compound; space group; case; method; remark; result
rock-salt columbium carbide; #225; -4.5% biaxial strain in the (111) plane; MACE-MPA-0 (machine-learned potential); -; "total energy per atom referenced to zero strain 83.92 meV per atom; average in-plane stress (tensile positive) -27.07 GPa"
orthorhombic HfVSiGe; #25; +3.6% biaxial strain in the (001) plane; PET-MAD-S 1.6 (machine-learned potential); doubtful: it relaxed to a cell whose proportions differ from the given one's by over 8%; "total energy per atom referenced to zero strain 12.08 meV per atom; average in-plane stress (tensile positive) 3.798 GPa"
tetragonal TBCCO-2201; -; -0.5% uniaxial strain along [001]; DFT (PBEsol); -; total energy per atom referenced to zero strain 0.156 meV per atom
GeC5Si2; Cm; +1% uniaxial strain along [100]; GFN1-xTB (tight binding); -; "total energy per atom referenced to zero strain 1.445 meV per atom; uniaxial stress (+ tensile, − compressive) 4.688 GPa"
tetragonal ordered CdTe0.5Se0.5; #115; -3% biaxial strain in the (001) plane; PW91; -; "total energy per atom referenced to zero strain 7.923 meV per atom; average in-plane stress (tensile positive) -1.330 GPa"
Sn3Sb2; Pn-3m; +2% biaxial strain in the (001) plane, other dimensions held; DFT (PBEsol); -; "total energy per atom referenced to zero strain 6.781 meV per atom; average in-plane stress (tensile positive) 1.533 GPa"
cubic ordered HgTe0.25Se0.75; #215; +3% biaxial strain in the (001) plane; PET-OMat-S (machine-learned potential); -; "total energy per atom referenced to zero strain 6.450 meV per atom; average in-plane stress (tensile positive) 0.976 GPa"
orthorhombic SrCaSi; #62; +2% biaxial strain in the (001) plane, other dimensions held; PET-MAD-S 1.6 (machine-learned potential); -; "total energy per atom referenced to zero strain 6.286 meV per atom; average in-plane stress (tensile positive) 1.590 GPa"
rutile titanium(IV) oxide; -; +2% uniaxial strain along [100], other dimensions held; DFT (PBE); -; "total energy per atom referenced to zero strain 3.254 meV per atom; uniaxial stress (+ tensile, − compressive) 4.950 GPa"
C15 ZrMo2; -; +1.6% biaxial strain in the (001) plane, other dimensions held; EAM (force field); -; "total energy per atom referenced to zero strain 14.78 meV per atom; average in-plane stress (tensile positive) 7.957 GPa"
rhombohedral B2NP; #160; +2% biaxial strain in the (0001) plane, other dimensions held; PET-MAD-S 1.6 (machine-learned potential); -; "total energy per atom referenced to zero strain 10.60 meV per atom; average in-plane stress (tensile positive) 9.447 GPa"
InBi; Pmmn; -3% biaxial strain in the (001) plane; RPBE+D3; doubtful: it includes the strain energy of another functional's geometry; total energy per atom referenced to zero strain 19.96 meV per atom